{"compound": "Ag1 Be1 Na1 Se4 Si1", "space_group": "I-4, no. 82", "method": "SCAN+rVV10", "computed band-gap energy [eV]": 1.9}
{"compound": "Li2TlP", "space_group": "Fm-3m", "method": "DFT (LDA)", "ΔH_f [eV per atom]": -0.4}
{"compound": "Sc3GeS2", "space_group": "P-3m1", "method": "DFT-PBEsol", "average DOS within approximately ±0.2 eV of the Fermi level [states/eV per atom]": 0.457, "G_H [GPa]": 53.70, "Young's modulus (Voigt–Reuss–Hill average) [GPa]": 135.5, "C11 [GPa]": 155.3, "C12 [GPa]": 54.14, "C13 [GPa]": 71.22}
{"compound": "Mg3 Mo1 P4", "space_group": "Pmn21, no. 31", "method": "DFT-PBEsol", "frequency of the lowest Γ-point optical mode (negative values denote imaginary frequencies) [cm^-1]": 45.06}
{"compound": "Ta2Ni3Ir", "space_group": "R-3m", "system": "on the lattice of Ta2CoNi3", "method": "DFT-r2SCAN", "average distance from each atom to its closest neighbor [Å]": 2.498, "avg. NN distance at the Ir site (6 neighbors) [Å]": 2.378}
{"compound": "Be3 Te4 Zn1", "space_group": "P-43m, no. 215", "method": "DFT-PBEsol", "V/N [Å^3/atom]": 23}
{"compound": "C5 Nb1 Si3 Ta1", "space_group": "P3m1, no. 156", "system": "at a pressure of 3 GPa", "method": "DFT (LDA)", "computed band-gap energy [eV]": 0.0}
{"compound": "In1 K1 O2", "space_group": "P-3m1, no. 164", "method": "PET-MAD-S 1.6 (machine-learned potential)", "V/N [Å^3/atom]": 15}
{"compound": "Hf2 Ni1 Si2", "space_group": "Immm, no. 71", "method": "SevenNet-0 (machine-learned potential)", "bulk elastic modulus [GPa]": 165}
{"compound": "Pb4 S4 Se1 Sn1", "space_group": "R-3m, no. 166", "method": "DFT-PBEsol", "frequency of the lowest Γ-point optical mode (negative values denote imaginary frequencies) [cm^-1]": 30.47}
{"compound": "Ga2 Pt1 Sr1", "space_group": "R-3m, no. 166", "method": "DFT-r2SCAN", "ΔH_f [eV per atom]": -0.8}
{"compound": "Ge4SnSe3Te2", "space_group": "R3m", "method": "PET-OMAD-S (machine-learned potential)", "frequency of the lowest Γ-point optical mode (negative values denote imaginary frequencies) [cm^-1]": 41.36}